Calculations on gallium on an iridium site at a coherent twin boundary (CTB) on (111) in cubic Ir [#225] with r2SCAN yield a Bader charge of Ga (on the site nearest the fault plane) of 0.91 e, a distance from Ga to its nearest atom (on the site nearest the fault plane) of 2.721 Å, a Bader charge of Ga (far from the fault) of 0.93 e, a distance from Ga to its nearest atom (far from the fault) of 2.714 Å and a relaxation volume (far from the fault) of -0.1 Å³.
Calculations on wurtzite GaN alloyed with Mg and Si at 16.7% and 16.7% of the cation sites, respectively (stress-free, Ga32Mg8Si8N48 SQS supercell, one configuration) with HSE06 on r2SCAN+rVV10 geometries (remark: this method missed its lab check) yield a calculated band gap (counting any defect levels) of 3.03 eV.
Calculations on one Cl2 molecule on free-standing monolayer h-BN with a triangular nine-atom hole (six B and three N) whose 9 rim atoms each carry one H with RPBE-D3(0) on r2SCAN+rVV10 geometries (remark: r2SCAN+rVV10 missed its lab check on the few such cases measured; the gas may also react with the sheet) yield an adsorption energy (in its physisorption well, negative if bound) of -0.360 eV.
Calculations on the etch step (*Si)2GeF2 + HF(g) + H2O(g) → (*Si)GeF3 + *SiH + H2O(g) (HF breaking the Ge-Si back bond, with H2O as the proton's relay; once the site has reacted with 1 HF) on Si0.5Ge0.5(100)-(2×1), with one H on each dimer atom (initial Ge site coordination: 2 F at 1.74/1.76 Å + 2 Si at 2.39/2.39 Å, A_cell = 1.22 nm²) with transition-state theory on rev-vdW-DF2//r2SCAN+rVV10 (remark: r2SCAN+rVV10 missed its lab check on barriers; a lower path may exist; one random arrangement of the alloy) yield a log10 of the rate constant of crossing the barrier in s⁻¹ (from the adsorbed state, 25 °C) of -16.1, a log10 of the rate constant of crossing the barrier in s⁻¹ (from the adsorbed state, 250 °C) of -4.1 and a log10 of the rate constant of crossing the barrier in s⁻¹ (from the adsorbed state, 600 °C) of 2.3.